Simulation summary

Q: What does HSE06 hybrid DFT give for the titanium-zirconium pair (TiHf–ZrHf) in ferroelectric orthorhombic HfO2 (charge +1, spin 1/2, about C1 symmetry, nucleus: O with 2 Hf at 2.14 to 2.26 Å, 1 Ti at 2.15 Å and 1 O at 2.30 Å, with the most spin) (remark: a lower, rearranged state exists; the electron may be partly the host's own)?
A: The ¹⁷O isotropic hyperfine coupling constant is -57.8 MHz, the anisotropic ¹⁷O hyperfine coupling constant b (A∥ = a + 2b) is -98.3 MHz, the e²qQ/h for ¹⁷O is -9.84 MHz, the quadrupolar asymmetry parameter ηQ is 0.05, the Voronoi atomic spin population ρ is 0.631 electrons and the s-orbital spin population in the atom's PAW sphere is 0.012 electrons.

Task: estimate the r2SCAN on HSE06 geometries result for an osmium dopant on a gallium site (OsGa) in β-Ga2O3 (charge +1, spin 1, on the Ga site with 6 O at a mean 2.00 Å, about Cs symmetry, nucleus: O with 2 Ga at 1.86 to 1.97 Å and 1 Os at 1.99 Å, 1.99 Å from the atom with the most spin, mean of 2 alike) (remark: in a test radical the isotropic part was over 25% off the all-electron value).
Answer: ¹⁷O isotropic hyperfine coupling constant -8.17 MHz and anisotropic ¹⁷O hyperfine coupling constant b (A∥ = a + 2b) -7.07 MHz